{"formula": "ordered In0.25Al0.75As", "sg": "P-43m", "case": "carbon dopant on an aluminum site, an ordered alloy", "xc": "DFT (r2SCAN)", "nearest-neighbour C–As distance, charge state +1 [Å]": 2.10, "distance of the C atom from the lattice site, charge +1 [Å]": 0.03, "nearest-neighbour C–As distance, charge state 0 [Å]": 2.15, "distance of the C atom from the lattice site, charge 0 [Å]": 0.01, "nearest-neighbour C–As distance, charge state -1 [Å]": 2.21, "distance of the C atom from the lattice site, charge -1 [Å]": 0.01}